DFT results

Within GGA-PBE, Li₈HfO₆ (R3̄, No. 148) ((0001)-plane biaxial strain: +1%) (remark: doubtful) is found to have an effective mass of electrons of 1.58 m₀.

ordered MoSSe₀.₅Te₀.₅ (P3m1, No. 156) was studied in PBE+D3(BJ), where its effective mass of electrons equals 0.61 m₀.

Within GGA-PBE, Si₇Ge₄Sn₃ (Cm, No. 8) (remark: doubtful: the gap is so narrow that the bands may be inverted) is found to have an effective mass of electrons of 0.15 m₀.

CaCdF4 (P4/nmm) was studied in PBE+D3(BJ), where its effective mass of electrons equals 0.63 m₀.

Ga₂B₂N₃As (Pmm2, No. 25) was studied in GLLB-SC (remark: doubtful), where its effective mass of electrons equals 0.40 m₀.

half-Heusler titanium cobalt antimonide (F4̄3m, No. 216) was studied in LDA+U+SOC, where its effective mass of electrons equals 1.70 m₀.

Ba₂LaTaO₆ (C2/m, No. 12) was studied in GGA-PBEsol (remark: doubtful), where its effective mass of electrons equals 0.75 m₀.

CsKAgScCl₆ (F4̄3m, No. 216) was studied in GGA-PBE (remark: doubtful), where its effective mass of electrons equals 3.16 m₀.

Mg₂AsCl (P3m1, No. 156) was studied in r2SCAN+D3(BJ), where its effective mass of electrons equals 0.26 m₀.

Ga5AlAs6 (Cm) was studied in GGA-PBEsol, where its effective mass of electrons equals 0.05 m₀.

ordered HfSnSe₀.₅S₃.₅ (P1, No. 1) ((001)-plane biaxial strain: +0.5%) was studied in GGA-PBEsol (remark: doubtful: the gap is so narrow that the bands may be inverted), where its effective mass of electrons equals 0.47 m₀.

α-tellurium dioxide (P4₁2₁2, No. 92) was studied in WC, where its effective mass of electrons equals 0.88 m₀.

Zn₆S₃SeTe₂ (P3m1, No. 156) ((0001)-plane biaxial strain: +0.8%) was studied in GGA-PBE, where its effective mass of electrons equals 0.14 m₀.

Na2H2OSe (Pm) (at 8 GPa) was studied in PBE+D3(BJ) (remark: doubtful), where its effective mass of electrons equals 0.33 m₀.

Within r²SCAN, GaAl₆N₇ (R3m, No. 160) (at 5 GPa) is found to have an effective mass of electrons of 0.38 m₀.

Within GGA-PBE, KO4I (F-43m) is found to have an effective mass of electrons of 0.61 m₀.